Calculated properties

| compound | space group | case | functional | remark | result |
|---|---|---|---|---|---|
| vitreous Hf2Si2O5N2 | - | reaction Si-N + H2 → Si-H + H-N of one molecule with one Si-N bond, one representative scissile bond of 1.69 Å making angles of 120° and 151° at N, first shells: 2 O and 2 N around the attacked Si, 3 Si around the leaving N | PBE0-D3(BJ) on r2SCAN+rVV10 geometries | the same calculation in r2SCAN+rVV10 missed its lab check on reaction energies; a learned potential made the glass; other bonds change too; the search is unsure in glasses with a metal; the attacked bond doesn't fully break | reaction energy (from the free gas and the empty glass, negative if favourable) 1.40 eV |
| chlorine-passivated Si(100)-2×1 surface with one chlorine atom on each dimer atom | - | etch step (*Si)2(*SiCl)CCl + HCl(g) → (*Si)2CHCl + *SiCl2 (HCl breaking the C-Si dimer bond; C in place of the reacting Si atom), 1.18 nm² supercell | r2SCAN+rVV10 | its k-points omit Γ, so the gap may be too wide | highest occupied level of the slab (before the step, relative to vacuum) -6.22 eV; lowest unoccupied level of the slab (before the step, relative to vacuum) -4.77 eV |
| bare (1-102) surface of α-Al2O3 | - | ordered monolayer of the amine C10H6F17N (R-NH2 → RNH2*, R = 1H,1H,2H,2H-perfluorodecyl), packing density 2.05 molecules/nm², 1 per supercell | r2SCAN+rVV10 on rev-vdW-DF2 geometries | not checked against measurements | reaction energy per molecule (from the uncoated surface and the gas, negative if favourable) -2.84 eV |
| cubic Mo3Si | Pm-3n, No. 223 | bound S–vacancy pair, with the vacancy on the Si site,, S coordinated by 12 Mo, vacancy formation energy included, S from H2S releasing H2, removed Si referenced to elemental Si | r²SCAN | not checked against measurements | solution energy (without zero-point energy) 2.74 eV; solution energy (with zero-point energy) 2.64 eV |
| anatase TiO2(001) fluorinated with 4.7 terminal F nm⁻², plus 6.2 HF nm⁻² adsorbed | - | surface unit cell of 1.28 nm² | HSE06//r2SCAN+rVV10 | a rebuilt layer, which a real surface needn't reach | shift of the vacuum level from the unmodified surface (against the potential deep in the slab) -0.45 eV |
| bixbyite In2O3 | Ia-3 | Mo on In's site next to interstitial O, charge 0, spin 1/2, on the In site with 6 O at a mean 2.19 Å, about C1 symmetry, nucleus: In with 6 O at 2.12 to 2.22 Å, 3.66 Å from the atom with the most spin | HSE | - | quadrupole coupling eQVzz/h of ¹¹⁵In 227 MHz; field-gradient asymmetry η 0.27; net spin on the atom (in its Voronoi cell) 0.003 electrons; net s spin on the atom (in its PAW sphere) 0.002 electrons; net p spin on the atom (in its PAW sphere) 0.002 electrons |
| cyclo[CH(SiH)CHCHCHCH]* + * → cyclo[CH(Si)CHCHCHCH]* + H* on Mo/Si-terminated MoSi2(110) of the tetragonal polymorph | - | - | harmonic transition-state theory on r2SCAN+rVV10//rev-vdW-DF2 | the same calculation in rev-vdW-DF2 missed its lab check on barriers | log10 of the forward rate constant in s⁻¹ (200 °C) 7.3; log10 of the forward rate constant in s⁻¹ (300 °C) 8.5; log10 of the forward rate constant in s⁻¹ (400 °C) 9.4; log10 of the backward rate constant in s⁻¹ (300 °C, per site at unit coverages) 10.0 |
| clean Rh(111) | - | band of the in-plane vibration of H bonded to three Rh (mixed with the up-and-down vibration of H bonded to three Rh; the higher in wavenumber of 2 such; one mode per cell) at the reacting site after the step SiH2Cl* → SiH2* + Cl* (earlier: SiH2Cl2 dissociates at its bond to Cl), 1.0 nm² supercell | rev-vdW-DF2 | such values missed their lab check in r2SCAN+rVV10; the product may have lower forms | harmonic wavenumber 698 cm-1 |
| Si2Cl6 on hydroxylated wurtzite-phase ZnO(0001) carrying 5.6 μ-OH groups per nm² | - | molecular adsorption, coverage 0.92 nm⁻² | rev-vdW-DF2//r2SCAN+rVV10 | not checked against measurements; the slab has an unscreened polarization field; at best metastable, as a reacted form is lower in r2SCAN+rVV10; a bond of the surface opens | adsorption energy (negative if bound) -1.90 eV |
| one Cs atom on free-standing pristine monolayer 1T-PtS2 | - | at the transition state for passing through | r2SCAN+rVV10 | - | distance from the sheet's mid-plane 0.55 Å; Bader charge of Cs 0.77 e; Hirshfeld moment of Cs 0.02 μB; net spin moment 1 μB; shortest Cs-S distance 3.03 Å; shortest Cs-Pt distance 3.04 Å |
| ligand-exchange pathway from TaH2Cl3 + SiH4 to TaH3Cl2 + SiH3Cl in the gas phase | - | - | transition-state theory with Eckart tunneling on PBE0-D3(BJ)//ωB97X-D3(BJ) | not checked against measurements | log10 of the rate constant in cm³ molecule⁻¹ s⁻¹ (100 °C, high-pressure limit) -23.7; log10 of the rate constant in cm³ molecule⁻¹ s⁻¹ (200 °C, high-pressure limit) -21.5; log10 of the rate constant in cm³ molecule⁻¹ s⁻¹ (300 °C, high-pressure limit) -20.1; log10 of the rate constant in cm³ molecule⁻¹ s⁻¹ (400 °C, high-pressure limit) -19.0 |
| aqueous HF-assisted peracetic acid oxidation of the Si-Si bond of SiH2F-SiH3, a cluster model for silicon | - | multi-step oxidation pathway, 3 extra explicit waters, 1 mol L⁻¹ pre-associated etchant | ωB97M-V/SMD//B3LYP-D4 | this method missed its lab check; in ωB97M-V/SMD it lies below a neighboring minimum, so is no barrier from that side | Gibbs energy of the first transition state relative to the separated reactants (Si-O forms and H transfer, 25 °C) 30.3 kJ/mol |
| the reaction (CH3)3CNH2* → CH3C(CH2)(CH3)NH2* + H* on Ir(111) precovered with 3.1 acac per nm² | - | 1.61 nm² cell, acac: acetylacetonate | rev-vdW-DF2 | this method missed its lab check on clean surfaces' barriers; the layer has a lower arrangement that the search missed; the layer rearranges into a higher form than its reference, and a lower one may exist; the search may have missed a lower arrangement of the layer; any barrier to entering the layer is left out | energy of the transition state relative to the gas-phase reactant 0.22 eV |
| (0001) surface of β-Si3N4 with OH and NH coverages of 6.0 and 6.0 nm⁻² | - | C atom (in C16H40N4Ta, which has no bond to the surface; bonded to 3 H and C; one of 9 alike) of reacted Ta(NtBu)(NEt2)3 (turned into C16H40N4Ta (with H from the slab, with no bond to the surface)), adsorbed at an areal density of 0.67/nm² | r2SCAN ΔSCF on r2SCAN+rVV10 geometries | its lab check passed, but had no case like this; the surface is metastable, as it has a lower form; other products may be lower | core-level C 1s binding energy (from the vacuum level of the adsorbate-free surface, calibrated to one measured line) 290.81 eV |
| orthorhombic antipolar Hf0.5Zr0.5O2 (space group No. 61, Pbca) containing europium on 18.8% of its cation sites and charge-balancing oxygen vacancies on 4.69% of its O sites | - | zero stress, one Hf13Zr13Eu6O61 special quasirandom structure (SQS) | r2SCAN+rVV10 | not checked against measurements; the antipolar phase is strongly distorted; a more distorted form of the stress-free antipolar phase is lower; 4f levels left out | calculated band gap (counting any defect levels) 4.23 eV |
| In-Ga-Zn oxide (amorphous, 1:1:2 metal atomic ratio) | - | Zn atom (bonded to 5 O; 3.20 Å from the defect) at an O vacancy with one H 2.2 Å away (charge -1; as H on metal; the missing O was bonded to 2 Ga and 1 Zn; the metals nearest to the vacant site are Ga at 1.6 Å, Zn at 1.7 Å, Ga at 2.7 Å, Zn at 3.1 Å and Zn at 3.2 Å) | HSE06 on r2SCAN geometries | such values missed their lab check; a learned potential made the glass; metals trap two of the electrons, and in HSE06 such forms are almost never as stable as charge +1; includes a lasting rearrangement of the glass; the sign means little, as η is near 1 | quadrupole coupling C_Q of ⁶⁷Zn -30.8 MHz |
| hexagonal BN | - | C–C defect pair (CB–CB), at the measured lattice, charge +1, spin 1/2, about C2v symmetry, nucleus: B with 3 N at 1.44 to 1.47 Å, 2.5 Å from the atom with the most spin, mean of 2 alike | HSE | in a test radical the isotropic part was over 25% off the all-electron value | principal ¹¹B hyperfine value (smallest in size) -0.69 MHz; principal ¹¹B hyperfine value (middle in size) 0.96 MHz; principal ¹¹B hyperfine value (largest in size) 4.23 MHz; core-polarization part of the isotropic ¹¹B hyperfine coupling -2.46 MHz |
| clean AlSb(110) | - | reaction In(CH3)3(g) → In(CH3)2* + CH3* (dissociative adsorption; In(CH3)2 goes to the Sb atom and CH3 to the Al atom) at two bonded surface atoms (bare Al and bare Sb), 1.61 nm² cell | rev-vdW-DF2//r2SCAN+rVV10 | not checked against measurements | reaction energy (from the separated reactants to the product) -1.75 eV |
| the reaction TaI5* → TaI4* + I* on Si-terminated TaSi2(10-12) precovered with 11.8 Si per nm² | - | 1.53 nm² cell | optB88-vdW//rev-vdW-DF2 | the same calculation in rev-vdW-DF2 missed its lab check on clean surfaces' barriers; the saddle has no imaginary mode on a rigid slab | energy of the transition state relative to the gas-phase reactant -2.04 eV |
| TiCl4 on Al3Ti(110) with Al termination and an Cl precoverage of 10.0 per nm² | - | 1.4 nm² surface supercell | optB88-vdW//rev-vdW-DF2 | the same calculation in rev-vdW-DF2 missed its lab check on clean surfaces; the surface itself rearranges; an adsorbed state may be short-lived; the layer has a lower arrangement that the search missed; may include a further rebuilding of the surface; it binds differently on the clean surface | change in adsorption energy from the clean surface (positive if weaker) 1.82 eV |
| In-Ga-Zn oxide (amorphous, 10:1:1 metal atomic ratio) | - | O atom (bonded to 3 In at 2.05 to 2.16 Å), quenched sample no. 5, free of defects | r2SCAN with semicore states | such values missed their lab check; a learned potential made the glass | quadrupole coupling C_Q of ¹⁷O 4.78 MHz |
| In-Ga-Zn oxide (amorphous, 5:1:6 metal atomic ratio) | - | In atom (bonded to 5 O; 2.76 Å from the defect) at an O vacancy holding one H (charge +1; as H on metal; the missing O was bonded to 3 In and 1 Zn; nearest metals Zn at 2.0 Å, In at 2.3 Å, In at 2.4 Å, In at 2.8 Å and In at 2.8 Å) | HSE06 on r2SCAN geometries | such values missed their lab check, which had only other elements; a learned potential made the glass; the sign means little, as η is near 1 | quadrupole coupling C_Q of ¹¹⁵In -163 MHz |
| monoclinic-phase (001) HfO2 on top of a-SiO2 | - | Si atom (bonded to 4 O at 1.61 to 1.65 Å; 2.6 Å from the defect's centre; 1.2 Å into the amorphous SiO2 from the interface) at an O vacancy (charge +2; 0.6 Å into the amorphous SiO2 from the interface) in a stack | r2SCAN ΔSCF on HSE06 geometries | atoms' shifts narrowly missed their lab check; one small model of the interface; the frozen core made Si's shifts 12% too large in test molecules | core-level Si 2p binding-energy shift (relative to the same atom without the defect) 1.42 eV |
| amorphous Ga-Zn oxide (Ga:Zn = 1:5) | - | Ga atom (bonded to 4 O; 3.85 Å from the defect) at an O vacancy holding one H (charge +1; as H on metal; the missing O was bonded to 1 Ga and 3 Zn; nearest metals Ga at 1.8 Å, Zn at 2.1 Å, Zn at 2.6 Å, Zn at 2.8 Å and Ga at 3.2 Å) | HSE06 on r2SCAN geometries | such values missed their lab check; a learned potential made the glass | quadrupole coupling C_Q of ⁷¹Ga 34.9 MHz |